At the r2SCAN level, ε-VO(PO4) in Cc, no. 9 shows a shear modulus G of 42 GPa and an elastic modulus (E) of 102 GPa. According to PBEsol, Zr2Ni3Ge4 in Cmce, no. 64 has a shear modulus G of 80 GPa and an elastic modulus (E) of 207 GPa. According to r2SCAN+rVV10, Hf4BN2 in Cmcm has a shear modulus G of 133 GPa and an elastic modulus (E) of 332 GPa. At the r2SCAN level, ZrGa in Pnma, no. 62 shows a shear modulus G of 83 GPa and an elastic modulus (E) of 204 GPa. According to r2SCAN, GdAg2Au in Pmmn, no. 59 has a shear modulus G of 23 GPa and an elastic modulus (E) of 64 GPa. According to r2SCAN, Y2Cu2Ge3 in Cmcm, no. 63 has a shear modulus G of 68 GPa and an elastic modulus (E) of 167 GPa. At the r2SCAN level, Al2BiP in I-42d, no. 122 shows a shear modulus G of 37 GPa and an elastic modulus (E) of 94 GPa. At the r2SCAN level, ErPdPb in P-62m, no. 189 shows a shear modulus G of 41 GPa and an elastic modulus (E) of 108 GPa.